DFT results

## ordered Zn0.4Cd0.2Hg0.4Se0.4Te0.6 (P1), P1 order with 59% unlike pairs
vdW-DF3-opt1 results
remark: doubtful: it includes the strain energy of another functional's geometry
energy relative to the Cm order with 54% unlike pairs: 0.194 meV/atom

## YSc2GaN4 (P1), P1 order with 54% unlike pairs
TM results
remark: doubtful: it includes the strain energy of another functional's geometry
energy relative to the Cm order with 54% unlike pairs: 14.50 meV/atom